* Zn2Hg2SSe2Te in Pmm2: hybrid DFT (HSE06) ΔE_mix vs. Pmm2 Hg4SSe2Te and Pmm2 Zn4SSe2Te 15.51 meV/atom